Calculated properties

DFT (r2SCAN) run on (NH4)2NaGaF6 in Fm-3m finished: occupation n_4s per Ga atom = 0.4, occupied Ga 4s band center relative to the valence band maximum = -4.38 eV, occupation n_4p per Ga atom = 0.5, occupied Ga 4p band center relative to the valence band maximum = -2.43 eV, occupation n_2p per N atom = 4.2, occupied N 2p band center relative to the valence band maximum = -5.54 eV
DFT (r2SCAN) run on Mg4NiAu3 in P4/mmm (remark: metallic, and in good metals electrons carry most of the heat) finished: K/μ = 2.60, speed of sound (longitudinal) = 3.90 km s⁻¹, shear wave velocity = 1.97 km s⁻¹, average elastic wave velocity vm = 2.21 km s⁻¹, Debye temperature θD = 258 K, κ_min = 0.67 W/mK
r²SCAN+rVV10 run on ordered MgTe0.5Se0.5 in P3m1 finished: conduction-band density-of-states effective mass = 0.23 m0, effective conduction band density of states (300 K) = 2.7e+18 cm^-3, gap to the next-higher conduction band = 1.67 eV, effective hole mass = 1.2 m0, hole density-of-states effective mass = 2.7 m0, effective density of states for holes at T = 300 K = 1.1e+20 cm^-3
DFT (r2SCAN) run on wadeite-type K2TiSi3O9 finished: Ti NQCC (absolute value) = 5.41 MHz, highest-frequency Ti NQR line = 1.16 MHz, electric field gradient (EFG) Vzz at silicon nuclei = 3.36 ×10²¹ V/m², Si quadrupolar asymmetry parameter ηQ = 0.92